At the HSE06 level, the Cr$_{i}$–Ge$_{Si}$ complex in Si (remark: shallow levels aren't counted) shows an only stable charge of 1 e.
At the HSE06 level, the Li$_{i}$–C$_{As}$ complex in GaAs (remark: shallow levels aren't counted) shows an only stable charge of 0 e.
According to HSE06, the Sb$_{Ge}$–Al$_{Ge}$ complex in Ge (remark: shallow levels aren't counted) has an only stable charge of 0 e.
At the HSE06 level, the Si$_{Ga}$–Al$_{Ga}$ complex in ZnGaInO$_4$ (P2/m, #10) (alloy in an ordered configuration) (remark: shallow levels aren't counted) shows an only stable charge of 1 e.
At the HSE06 level, Sn$_{Ga}$ in GaN (remark: shallow levels aren't counted) shows an only stable charge of 1 e.
According to HSE06, C on Si's site in zinc-blende SiGe (F-43m) (an ordered alloy) (remark: C_Si(0) can rearrange into a lower defect; shallow levels aren't counted) has an only stable charge of 0 e.